Within r2SCAN+rVV10, orthorhombic barium gold sulfide (Ba2AuS) [Pmmn] is found to have a nearest-neighbour bond length d(Ba–S) of 3.15 Å and a nearest-neighbour bond length d(Ba–Au) of 3.26 Å.
Within r2SCAN, Sc3Zr13 [Amm2] is found to have a Bader volume averaged over Sc sites of 14.3 Å³ and a Bader volume averaged over Zr sites of 25.7 Å³.